First-principles data

## rock-salt PbSe (Fm-3m), Bi substituting for Se, 1 in 16
GGA-PBE results
calculated E_gap (HOMO-LUMO): 0.000 eV

## HgMg3S2Te2 (P3m1), (11-20) facet, 10.8 Å thick layer
GGA-PBEsol results
mean distance to the closest neighbouring atom: 2.516 angstrom
slab thickness d between the centres of the outermost atoms: 9.733 angstrom
minimum distance between any two atoms: 2.358 angstrom

## Ni3Cu (I4/mmm), (100) facet, 7.1 Å thick layer
GGA-PBE results
electron work function: 4.81 eV

## Y3GaAlN5 (Cm)
GGA-PBE results
remark: doubtful: it includes the strain energy of another functional's geometry
ΔEf: -1.12 eV per atom

## YScGaAlN4 (P2/m)
LAK results
electron effective mass m*: 0.18 m₀

## B31 NiSi, (100) facet, 7.8 Å thick layer
GGA-PBE results
mean distance to the closest neighbouring atom: 2.286 angstrom
slab thickness d between the centres of the outermost atoms: 6.836 angstrom
minimum distance between any two atoms: 2.250 angstrom

## WC-type MoC, manganese atom occupying a molybdenum lattice site, 1 in every 18 substituted
MACE-MPA-0 (machine-learned potential) results
substitutional energy: 1.20 eV

## CoCu (P2/m), (001) surface, 6.1 Å film
GGA-PBEsol results
electron work function: 5.02 eV

## AlGa2N3 (Fmm2), 2D form, 2L
rVV10 results
ionization potential (IP): 5.52 eV

## Al3As2Sb (Imm2), (010) facet, 6.3 Å thick layer
PW91 results
remark: doubtful: it includes the strain energy of another functional's geometry
surface energy σ: 0.73 J/m2

## InGaSb2 (P3m1), neutral antimony vacancy (site 1 of 6), 36-atom supercell, referenced to the pure elements
GGA-PBE results
remark: doubtful: it includes the strain energy of another functional's geometry
formation energy: 1.26 eV

## normal spinel MgGa2O4
MACE-MPA-0 (machine-learned potential) results
volume: 10.8 Å³/atom

## FeNiB (Ima2)
PET-OMat-S (machine-learned potential) results
minimum optical phonon frequency ω_min at the Γ point (imaginary modes negative): 89.49 cm-1

## Au2InSb (P21/m), (100) surface, 11.2 Å film
r2SCAN+SOC results
remark: doubtful: it includes the strain energy of another functional's geometry
surface energy σ: 0.49 J/m2

## vacancy-ordered double perovskite Cs2SnBr6 (Fm-3m), (111) surface, 6.2 Å film
GGA-PBEsol results
ionization potential (IP): 6.31 eV

## 2H-GaP, (10-10) facet, 6.6 Å thick layer
HSE06@PBE results
conduction band minimum below the vacuum level: 3.53 eV
measured: GaP (zincblende, F-43m): electron affinity = 3.65 eV (300 K)

## LaH2F (P6/mmm)
r²SCAN results
calculated minimum direct energy gap: 2.826 eV

## Ba3SrAl2Nb2O12 (I4mm)
GGA-PBEsol results
remark: doubtful
harmonic mean of the directional hole effective masses: 1.410 m₀

## CsRbGeF6 (F-43m), neutral cesium vacancy, 36-atom supercell
GGA-PBE results
mean radial displacement of the defect's first coordination shell (positive outward): 0.060 angstrom
greatest distance moved by any host atom: 0.062 angstrom

## IrNiGe2 (P21/m), (010) facet, 7.2 Å thick layer
GGA-PBEsol results
mean density of states in a window of roughly ±0.2 eV centred on EF: 0.561 states/eV per atom

## SnZnS2 (R3m), 2D form, 2L
rev-vdW-DF2 results
calculated band gap: 1.14 eV

## NaCl-type ScC
GGA-PBE results
volume: 12.8 Å³/atom

## PdNiSi2 (Pmn21), (100) facet, 6.8 Å thick layer
r²SCAN results
remark: doubtful: it includes the strain energy of another functional's geometry
surface energy σ: 1.61 J/m2

## ScGe2SbSe5 (P3m1)
rev-vdW-DF2 results
volume: 24.1 Å³/atom

## Al2TaNbN4O2 (P1), carbon atom occupying a nitrogen lattice site (site 2 of 4), with 12.5% carbon
GGA-PBE results
total spin magnetic moment of the cell: 1 μ_B
highest spin moment of any atom: 0.392 μ_B

## AgCu2Sn (Cmcm), (001) surface, 6.6 Å film
r²SCAN results
surface energy σ: 0.94 J/m2

## TaGe2 (Fddd), (001) facet, 4.4 Å thick layer
GGA-PBEsol results
mean distance to the closest neighbouring atom: 2.619 angstrom
slab thickness d between the centres of the outermost atoms: 2.510 angstrom
minimum distance between any two atoms: 2.619 angstrom

## MgTe (P63mc), (10-10) facet, 8.0 Å thick layer
PBE0@PBE results
ionization potential (IP): 6.51 eV

## HfZr2CN2 (P-3m1), boron atom occupying a carbon lattice site, 1 in every 4 substituted
GGA-PBEsol results
mean density of states in a window of roughly ±0.4 eV centred on EF: 0.274 states/eV per atom

## epsilon-Ag3Sn (Pmmn), (100) facet, 7.1 Å thick layer
PBE+D3 results
remark: doubtful: the k-mesh, or the interpolation on it, may be too coarse
mean density of states in a window of roughly ±0.2 eV centred on EF: 0.298 states/eV per atom

## Na4Fe3ZnAs4 (Pmm2)
GGA-PBE results
a-axis lattice constant: 3.940 angstrom
lattice parameter b: 7.932 angstrom
unit-cell edge length c: 7.297 angstrom

## Ba2F2BrCl (P4mm), selenium atom occupying a chlorine lattice site, 1 in every 4 substituted
PBE+D3(BJ) results
remark: doubtful: it includes the strain energy of another functional's geometry
substitutional energy: 3.43 eV